RhPtPd₂Ga₂, (110)-oriented slab, approximately 7 Å thick, indexed in the ordered unit cell, with Sn on the outermost Ga sites / r²SCAN / work function: 4.6 eV
Cu2ZnSnO4 (space group Pmm2) / LDA / density of states within about 0.4 eV of the Fermi level: 0.458 states/eV per atom / largest spin moment on one atom: 0.000 μB
Ti₄Nb₃N₇ (space group C2/m), neutral interstitial C atom, 42 atoms per supercell / HISS / density of states within about 0.4 eV of the Fermi level: 0.255 states/eV per atom
Pb7STe6 (space group C2/m), neutral S interstitial, 42-atom cell / LDA / calculated widest gap near the Fermi level: 0.454 eV / calculated gap between filled and empty levels: 0.454 eV
Ba₂Au₂Sn (space group C2/m) / r²SCAN / lattice constant a: 8.136 Å / lattice constant b: 9.611 Å / lattice constant c: 4.854 Å / density: 8.582 g/cm³ / mean distance to the nearest neighbour: 3.111 Å / mean distance from Ba to its 15 nearest neighbours: 3.745 Å
Mg₃Al₂Se₆ (space group R3), neutral Se vacancy (site 1 of 4), relative to the pure elements, supercell of 33 atoms / PET-OMat-S (machine-learned potential) / formation energy: 3.6 eV
LaNiAu2 (space group Cmcm), (110) surface, 11.5 Å film / rev-vdW-DF2 / density of states within about 0.2 eV of the Fermi level: 0.569 states/eV per atom
Ti3Nb3Ir2 (space group Pmm2), neutral Ti vacancy (site 2 of 2), 32-atom cell, from the pure elements / r²SCAN / formation energy: 3.0 eV